NiMoSi2 (space group #129) | r²SCAN-L | electronic DOS in a window of about ±0.2 eV centered on the Fermi energy 0.239 states/eV per atom
Pd2Ta (space group #71) | r2SCAN | electronic DOS in a window of about ±0.2 eV centered on the Fermi energy 0.557 states/eV per atom | mean magnitude of the group velocity on the Fermi surface 5.361 10⁵ m/s | direction-averaged Drude plasma frequency 5.485 eV | ρ0λ averaged over transport directions 9.780 10⁻¹⁶ Ω m²
YZrLi2 (space group Fm-3m), on the lattice of YZrZn2 | HISS | electronic DOS in a window of about ±0.2 eV centered on the Fermi energy 0.975 states/eV per atom
GaCaSi (space group #47) | optPBE-vdW | electronic DOS in a window of about ±0.2 eV centered on the Fermi energy 0.357 states/eV per atom
Al2Ti (space group #65), -3% biaxial strain in the (100) plane, other dimensions held | r2SCAN | electronic DOS in a window of about ±0.2 eV centered on the Fermi energy 0.400 states/eV per atom | strain-induced change in total energy 26.90 meV atom⁻¹ | ⟨σ∥⟩ (tension positive) -9.812 GPa
TiWSSe3 (space group P3m1) | PBEsol | electronic DOS in a window of about ±0.2 eV centered on the Fermi energy 0.327 states/eV per atom
HgCuAs (space group #186) | PBEsol | electronic DOS in a window of about ±0.2 eV centered on the Fermi energy 0.328 states/eV per atom
GaAuV4 (space group #65) | r2SCAN | electronic DOS in a window of about ±0.2 eV centered on the Fermi energy 1.096 states/eV per atom | direction-averaged Drude plasma frequency 3.474 eV | ρ0λ averaged over transport directions 10.83 10⁻¹⁶ Ω m²